{"compound": "Ag2WTe4", "space_group": "I-42m, no. 121", "method": "rev-vdW-DF2", "remark": "without LO-TO splitting", "ω_max(Γ) [cm-1]": 219}
{"compound": "Ag3BiTe4", "space_group": "I4/mmm, no. 139", "method": "PET-OMat-S (machine-learned potential)", "remark": "without LO-TO splitting", "ω_max(Γ) [cm-1]": 136}
{"compound": "MgZn4S4Se", "space_group": "R3m, no. 160", "system": "+3% equibiaxial strain in (0001)", "method": "PBEsol", "remark": "without LO-TO splitting", "ω_max(Γ) [cm-1]": 371}
{"compound": "SnGeSi4", "space_group": "P3m1, no. 156", "system": "+1.6% uniaxial deformation along [0001], cell otherwise fixed", "method": "PET-MAD-S 1.6 (machine-learned potential)", "remark": "without LO-TO splitting", "ω_max(Γ) [cm-1]": 485}
{"compound": "NaBO2", "space_group": "Cmc21", "system": "-1.5% uniaxial strain along [010]", "method": "HSE06", "remark": "without LO-TO splitting", "ω_max(Γ) [cm-1]": 1487}
{"compound": "ZrVSi", "space_group": "P4/nmm, no. 129", "method": "HSE06", "remark": "without LO-TO splitting", "ω_max(Γ) [cm-1]": 390}
{"compound": "Mn2Ge", "space_group": "P6_3/mmc, no. 194", "method": "SevenNet-0 (machine-learned potential)", "remark": "without LO-TO splitting", "ω_max(Γ) [cm-1]": 229}
{"compound": "Ca2MgNBi", "space_group": "P4/mmm, no. 123", "system": "lattice parameters set to Ca2MgNSb values", "method": "r2SCAN", "remark": "without LO-TO splitting", "ω_max(Γ) [cm-1]": 442}
{"compound": "ordered AlAs0.5Sb0.5", "space_group": "P-4m2, no. 115", "system": "-1.2% equibiaxial strain in (001)", "method": "PBEsol", "remark": "without LO-TO splitting", "ω_max(Γ) [cm-1]": 362}
{"compound": "CdTlAsSe", "space_group": "R3m", "method": "PBEsol", "remark": "without LO-TO splitting", "ω_max(Γ) [cm-1]": 189}
{"compound": "NaH2I", "space_group": "P2_1/m, no. 11", "method": "PBEsol+D3", "remark": "without LO-TO splitting", "ω_max(Γ) [cm-1]": 4138}
{"compound": "tellurobismuthite (dibismuth tritelluride)", "system": "-3.6% uniaxial deformation along [1-100], cell otherwise fixed", "method": "HSE06+D3", "remark": "without LO-TO splitting", "ω_max(Γ) [cm-1]": 153, "expt.": "unstrained Bi2Te3 (R-3m): highest zone-centre phonon = 134 cm⁻¹ (single crystal, 298 K, A1g Raman mode, bulk, Raman spectroscopy)"}
{"compound": "In2GaN2As", "space_group": "P3m1, no. 156", "system": "+4.5% shear deformation between [1-100] and [11-20]", "method": "PBEsol", "remark": "without LO-TO splitting", "ω_max(Γ) [cm-1]": 584}
{"compound": "CaFe2Al3", "space_group": "P4/mmm, no. 123", "system": "+1.12% shear deformation between [110] and [001]", "method": "r2SCAN", "remark": "without LO-TO splitting", "ω_max(Γ) [cm-1]": 364}
{"compound": "TiTaCr4", "space_group": "F-43m, no. 216", "method": "r2SCAN", "remark": "without LO-TO splitting", "ω_max(Γ) [cm-1]": 420}
{"compound": "Ru2AgCu3", "space_group": "Amm2, no. 38", "system": "under 1.5 GPa pressure", "method": "PET-OMat-S (machine-learned potential)", "remark": "without LO-TO splitting", "ω_max(Γ) [cm-1]": 229}